We ran GGA-PBEsol on silver subfluoride (Ag2F) and found that its density of states within about 0.4 eV of the Fermi level is 0.116 states/eV per atom. We ran r2SCAN meta-GGA on CdBe4Au3 (No. 146) and found that its lattice constant a is 6.594 Å and its lattice constant c is 8.483 Å. We ran MACE-MPA-0 (machine-learned potential) on a neutral O monovacancy (site 2 of 4) in LaYNb2O8 (No. 5) (24-atom cell, from the pure elements) and found that its formation energy is 5.71 eV. When a neutral In-on-Ga antisite in InGaO3 (No. 161) (40-atom cell, from the pure elements) is calculated with PET-OMat-S+D3(BJ) (machine-learned potential), the formation energy is 0.86 eV. When cesium hydrogen selenate (No. 14) is calculated with SevenNet-0 (machine-learned potential), the formation energy is -1.17 eV/atom. When CsRbPdCl6 (No. 216) is calculated with DFT-LDA, the electron effective mass is 0.56 m_e. When NaGaF4 (No. 63) is calculated with PBEsol+D3 (remark: doubtful: it includes the strain energy of another functional's geometry), the formation energy is -2.73 eV/atom. When In2Ga2BAlAs6 (No. 8) is calculated with DFT-LDA, the energy of mixing from In2Ga3AlAs6 and In2B3AlAs6 in the Cm structure is 9.110 meV/atom.